compound, case, functional, remark, E_ads (negative for stable adsorption) [eV]
Sn(NEtMe)4 adsorbed on α-cristobalite SiO2(101) with 4.9 single silanols per nm², "coverage 0.61 per nm², intact", HSE06-D3//r²SCAN+rVV10, the same calculation in r2SCAN+rVV10 missed its lab check, -1.49